DFT results

Interstitial F at the prismatic ⟨a⟩ edge dislocation in Ru [P63/mmc] (Burgers vector 1/3⟨11-20⟩, line along [0001], glide plane (1-100), one defect per 8.5 Å of line) was studied in RPBE on PBEsol geometries (remark: the same calculation in r2SCAN missed its lab check in other metals), where its defect–dislocation interaction energy, with attraction counted as positive equals 3.70 eV.

The point defect P_{Zn} in indium gallium zinc oxide (ZnInGaO4) [R3m] (ordered cell, defect charge +3, defect density 1e20 cm⁻³, scattering by free carriers not included) was studied in PBEsol (partly with r2SCAN force constants) + T-matrix and Boltzmann transport (remark: the same calculation in r2SCAN missed its lab check on dopants that give free carriers; the real, disordered material conducts heat much less well), where its mean phonon-defect scattering rate τ⁻¹ at 0.5 THz from the mass perturbation VM alone equals 0.0015 ns⁻¹, its mean phonon-defect scattering rate τ⁻¹ at 1 THz from the mass perturbation VM alone equals 0.025 ns⁻¹, its mean phonon-defect scattering rate τ⁻¹ at 1.5 THz from the mass perturbation VM alone equals 0.13 ns⁻¹, its mean phonon-defect scattering rate τ⁻¹ at 2 THz from the mass perturbation VM alone equals 0.51 ns⁻¹, its mean phonon-defect scattering rate τ⁻¹ at 3 THz from the mass perturbation VM alone equals 7.0 ns⁻¹ and its mean phonon-defect scattering rate τ⁻¹ at 4 THz from the mass perturbation VM alone equals 17 ns⁻¹.

Within r2SCAN+rVV10, the reaction SiCl4 → SiCl3* + Cl* on dried amorphous SiO2 surface exposing strained Si sites (free OH density 1.4 nm⁻²) (cell footprint 1.45 nm²) (remark: not checked against measurements; one patch of a glass that a learned potential made; the slab has a lower form) is found to have a final-state energy with products adsorbed, relative to reactants at infinite separation of -3.35 eV.

Bi_{Si}–H_{i} in diamond cubic silicon (charge 0, C3v symmetry, local vibrational mode: the highest of 2, mainly a stretch of Si-H) was studied in r²SCAN (remark: the neighbours' giving way would lower it by roughly 1%), where its anharmonic fundamental frequency in the independent-mode approximation equals 1738 cm^-1, its anharmonic wavenumber of the first overtone equals 3381 cm^-1, its anharmonically corrected fundamental band position after H-to-D exchange equals 1265 cm^-1, its ν(H)/ν(D) (anharmonic) equals 1.374 and its anharmonic frequency shift relative to the harmonic value equals -5.2 %.

An O atom (bonded to C and Si, and to Hf of the surface) of intact adsorbed SiMe3(OMe) on amorphous HfO2 bearing 6.7 OH groups per square nanometer (coverage 0.84 × 10¹⁴ cm⁻²) was studied in r2SCAN ΔSCF on r2SCAN+rVV10 geometries (remark: its lab check passed, but had no case like this; one small patch, and a learned potential made the glass), where its EB(O 1s) (adsorbate-free surface E_vac = 0, calibrated to one experimental line) equals 537.35 eV, its O 1s CLS relative to the substrate component equals 3.00 eV, its O 1s XPS shift due to initial-state effects, measured from the substrate's own peak equals 1.88 eV and its O 1s final-state shift vs. the substrate line equals 1.12 eV.

a two-atom system of uncharged Ni and I in free space (lowest electronic state found, relative to the separated-atom limit) was studied in scalar-relativistic PBE0 (remark: not checked against measurements), where its pair potential V(r) at r = 1.3 Å equals 37.97 eV, its pair potential V(r) at r = 1.4 Å equals 23.34 eV, its pair potential V(r) at r = 1.5 Å equals 13.88 eV, its pair potential V(r) at r = 1.6 Å equals 7.686 eV, its pair potential V(r) at r = 1.8 Å equals 0.951 eV and its pair potential V(r) at r = 2 Å equals -1.929 eV.